{"formula": "HfTiN2", "sg": "P4/mmm", "xc": "r²SCAN", "remark": "doubtful: it includes the strain energy of another functional's geometry", "enthalpy of mixing ΔH_mix from the Fm-3m end members HfN and TiN [meV per atom]": 15.10}
{"formula": "HfTi3N4", "sg": "Pm-3m", "xc": "LDA", "remark": "doubtful: it includes the strain energy of another functional's geometry", "enthalpy of mixing ΔH_mix from the Fm-3m end members HfN and TiN [meV per atom]": 34.12}